r2SCAN gives NaCoTiO4 [Pmmn] a ρ of 4.05 g/cm3, a formation energy with respect to competing phases of 38 meV atom⁻¹ and a crystal binding energy relative to isolated atoms of 5.44 eV/atom.
r2SCAN gives HfTa2C3 [Pmmn] a total magnetic moment per atom of 0.00 μB/atom.
PBEsol predicts that the (112) surface of HfZr2N3 [I4/mmm] has a γ_surf of 2.16 J/m².
PBEsol predicts that Co4Ni15OsPt20 [I4/m] has an average volume per atom of 13.0 Å^3/atom.
r2SCAN gives Ca3Au [Pnma] a G of 11 GPa and an E-modulus of 28 GPa.
r2SCAN+U predicts that CaNiO3 [Pnma] has a ρ of 4.73 g/cm3, a formation energy with respect to competing phases of 104 meV atom⁻¹ and a N(E_F) of 0.26 per eV per atom.
r2SCAN+rVV10 predicts that NdSb [Fm-3m] has a G of 38 GPa and an E-modulus of 94 GPa.
r2SCAN predicts that LaAs2P3 [P2_1/m] has a formation energy of -0.65 eV/atom.
r2SCAN gives Ni7Pt2B8 [C2/m] a G of 95 GPa and an E-modulus of 255 GPa.
r2SCAN+rVV10 gives the KBa4Sr3Bi3Te3 (1 0 1) surface [P2_1/m] a γ_surf of 0.48 J/m².
r2SCAN gives Ti5AlSn3 [P63/mcm] a G of 75 GPa and an E-modulus of 185 GPa.
RPBE gives Pd3CuAs8 [R-3] (compare: mixture) an E_g (RPBE) of 0.00 eV.